With hybrid DFT (HSE06), we obtain for a (001) film of As1 Rh1 Te1 (approximately 12 Å thick) a calculated smallest direct gap of 0.610 eV. Calculations on the (100) surface of Cu2SiSSe2 (Cmc21) (5.7 Å film) with GW (G0W0@r2SCAN) yield a calculated smallest direct gap of 3.117 eV. Calculations on As2 O1 S2 (P1) with HSE06+D3 yield a calculated smallest direct gap of 2.186 eV and a hole mass (harmonic mean over directions) of 0.632 m_e. Calculations on the (110) surface plane of F4 O2 Rb2 Te1 (C2/m) (d_slab = 5.2 Å) with r2SCAN+D4 yield a calculated smallest direct gap of 4.080 eV.